Simulation summary

Compound	Symmetry	System	Functional	Remark	Result
monoclinic CsCaMnCl6	C2, no. 5	neutral interstitial Cl (Cl_i), 27-atom cell	HISS	doubtful	calculated maximum gap around the Fermi energy 1.791 eV
MgSn7O8	Amm2	sheet, 1 layer	rMS-RPBEl	doubtful: it includes the strain energy of another functional's geometry	formation enthalpy -1.2 eV per atom
Mg3PdIn	-	thin (001)-oriented layer, about 9 Å thick (on the ordered crystal's own axes), with Sn for the outermost In	DFT (PBEsol)	doubtful	N(E) within ~0.2 eV of EF 0.297 states/eV per atom
In3PSb2	Cm	(010) surface, 6.7 Å film	HSE06 hybrid DFT	-	E_vac − E_CBM 4.2 eV
In2SnTeO8	Cmmm	(010) surface, 7.0 Å film	DFT (PBEsol)	-	E_vac − E_CBM 6.3 eV
trigonal La6IrTe2	P31m, no. 157	P dopant on a Te site (P_Te), 1 in 6	r2SCAN meta-GGA	-	N(E) within ~0.4 eV of EF 0.998 states/eV per atom
VPd2Cu	-	(110) film, about 8 Å thick, with Li for the outermost Cu	DFT (PBEsol)	-	average distance from each atom to its closest neighbor 2.486 Å; vertical distance between the top and bottom atoms 6.425 Å; first-neighbor distance from a substitutional site to the film's host atoms 2.653 Å
tetragonal V8Ir	I4/mmm, no. 139	-	SevenNet-l3i5 (machine-learned potential)	without LO-TO splitting	highest phonon wavenumber at q = 0 (without LO–TO splitting) 268 cm^-1